Crystal & Symmetry & Case & Theory & Remark & Smallest-magnitude principal value of the ²⁷Al hyperfine tensor [MHz] & Intermediate-magnitude principal component of A(²⁷Al) [MHz] & ²⁷Al principal hyperfine constant A_ii (largest in magnitude) [MHz] \\
\hline
wurtzite AlN & P63mc & Mn on Al's site, charge -1, spin 5/2, about C3v symmetry, nucleus: Al with 4 N at 1.84 to 1.91 Å, 3.08 Å from the atom with the most spin, mean of 3 alike & DFT-HSE06 & the isotropic part lacks core polarization & 1.08 & 1.42 & 3.04 \\
alpha-Al2O3 & - & Au_Al center, charge 0, spin 1, about C3 symmetry, nucleus: Al with 6 O at 1.84 to 1.97 Å, 2.85 Å from the atom with the most spin, mean of 3 alike & DFT-HSE06 & the isotropic part lacks core polarization & -3.03 & -4.35 & -4.69 \\